Calculated properties

[DFT-r2SCAN] elemental ruthenium (Ru) in P63/mmc, substitutional Cu-Cu pair on Ru sites, periodic simulation cell of 96 sites (remark: this method missed its lab check on indium's pairs in Cu and Ag): binding energy (of the most stable configuration found, positive if they attract) = 0.226 eV
[RPBE on rescaled r²SCAN geometries] copper (Cu) in Fm-3m, substitutional-interstitial Co-N pair (Co on the Cu site), periodic simulation cell of 108 sites (remark: not checked against measurements; the functionals find different magnetic states): binding energy (of the most stable configuration found, positive if they attract) = 0.655 eV
[RPBE on rescaled r²SCAN geometries] Mo in Im-3m, B-C pair (interstitial B and interstitial C), 108-site supercell, 3.67 Å apart, sharing 1 host neighbour, B beside 6 Mo, C beside 6 Mo (remark: not checked against measurements; the interaction reaches far, so further shells and periodic images may matter): binding energy (positive if they attract) = 0.316 eV
[PBEsol on rescaled r²SCAN geometries] Co in Fm-3m, Ti-O pair (Ti on Co's site and interstitial O), 108-site supercell, 3.08 Å apart, sharing 3 host neighbours, O beside 6 Co, antiparallel moments (remark: not checked against measurements): binding energy (positive if they attract) = 0.001 eV